{"compound": "amorphous Ga2O3", "system": "O atom (neighbours Ga at 1.87 Å (which has 4 O), Ga at 1.89 Å (4 O), Ga at 2.14 Å (5 O); 2.82 Å from the defect) at an O vacancy (charge +1; the missing O was bonded to 3 Ga; nearest metals Ga at 1.7 Å, Ga at 2.0 Å, Ga at 2.3 Å, Ga at 3.1 Å and Ga at 3.6 Å)", "method": "DFT-r2SCAN", "remark": "a learned potential made the glass; this form is never the stable one in HSE06", "s-like net spin within the atom's PAW radius [electrons]": 0.008, "p-projected spin density integrated over the atomic PAW sphere [electrons]": 0.055}
{"compound": "TaSi2", "space_group": "P6222", "system": "Ta-site Ru at a (0001) planar stacking fault (SF), displacement vector 1/6[2-1-10]", "method": "DFT-r2SCAN", "remark": "not checked against measurements", "segregation energy at the site closest to the fault plane (negative = bound) [eV]": 0.251, "E_seg at the most stable site near the fault, negative for binding [eV]": -0.222, "Δγ per 1% of sites (dilute random solution estimate) [mJ/m²]": -2.0}